Relaxed structures from a DFT study of the aqueous oxidation of the Ga-As bond of Ga(OH)2(H2O)-AsH2 (a cluster model of GaAs) by HO2⁻; 3 further explicit waters, multistep oxidation

They can include metastable forms and fragments. Learned potentials proposed many of the starting structures.

An intermediate (1 As, 1 Ga, 13 H and 8 O atoms, charge -1, singlet), relaxed in B3LYP-D4 in a continuum of water:
23
pbc="F F F"
O 0.035 0.705 1.262
Ga 1.394 -0.206 0.297
O 1.781 0.963 -1.125
O -0.419 1.598 -2.58
As 3.248 -1.138 1.577
O 0.39 -1.564 -0.641
O -0.031 -2.605 0.288
O -1.752 -0.815 -2.054
O -1.993 -1.044 1.368
O -1.327 2.655 -0.115
H 0.352 0.979 2.136
H 2.545 0.66 -1.636
H -0.955 0.777 -2.501
H 0.426 1.367 -2.111
H 2.36 -1.459 2.778
H 3.644 0.225 2.142
H -0.818 -2.184 0.725
H -0.974 -1.117 -1.505
H -2.447 -0.625 -1.406
H -1.296 -0.331 1.414
H -2.23 -1.23 2.288
H -0.842 1.988 0.43
H -1.089 2.399 -1.033

An intermediate (1 As, 1 Ga, 13 H and 8 O atoms, charge -1, singlet), relaxed in B3LYP-D4 in a continuum of water:
23
pbc="F F F"
O 0.283 -1.298 -1.16
Ga 1.06 0.358 -1.404
O 0.137 1.292 -2.719
O 2.858 0.269 -1.818
As 0.738 1.626 0.755
O 1.693 -2.446 0.906
O -0.954 1.605 1.291
O -1.831 -0.612 0.456
O -0.427 -1.56 2.507
O -2.472 0.804 -1.831
H -0.552 -1.18 -0.642
H 0.395 2.225 -2.753
H -0.97 -1.211 1.73
H 1.272 -2.088 0.086
H 1.512 1.154 1.961
H 1.026 3.101 0.765
H 3.345 -0.244 -1.157
H -2.733 -0.879 0.679
H -2.247 0.283 -1.018
H 1.041 -2.182 1.592
H -0.193 -0.769 3.014
H -1.594 1.043 -2.205
H -1.386 0.708 0.965

The reactants' complex (1 As, 1 Ga, 13 H and 8 O atoms, charge -1, singlet), relaxed in B3LYP-D4 in a continuum of water:
23
pbc="F F F"
O 0.937 0.079 1.004
Ga 0.003 -1.227 -0.018
O -1.292 -0.142 -0.885
O -2.929 1.261 0.701
As -0.894 -3.154 1.178
O 2.541 1.226 -0.713
O 3.237 0.066 -1.23
O 1.276 -1.649 -1.365
O -0.513 2.302 1.737
O 0.182 1.789 -2.199
H 1.335 -0.309 1.798
H -1.813 -0.663 -1.515
H -3.332 0.648 1.333
H 1.995 0.839 0.045
H 0.428 -3.426 1.893
H -1.424 -2.297 2.326
H -2.363 0.689 0.11
H 2.487 -0.604 -1.369
H 0.857 -1.742 -2.233
H 0.035 1.518 1.491
H -1.414 2.039 1.451
H 1.055 1.643 -1.777
H -0.394 1.114 -1.765
